Calculated properties

| Formula | Space group | Method | Result |
|---|---|---|---|
| rhombohedral AgScS$_2$ | R-3m | r²SCAN | formation energy from the elements -1.40 eV/atom |
| tetragonal ScOBr | P4/nmm | r²SCAN | static dielectric constant κ 31.2 |